DFT results

## Pd3Ti (space group I4/mmm), neutral Pd vacancy (site 1 of 2), supercell size: 32 atoms, chemical potential limit: Pd-rich
GGA-PBEsol results
E_f: 1.86 eV

## AlAuSc (space group P-62c), Pd at the Au position (next to 6 Al and 3 Sc), sublattice concentration 1/12
r2SCAN meta-GGA results
energy of substitution: -0.41 eV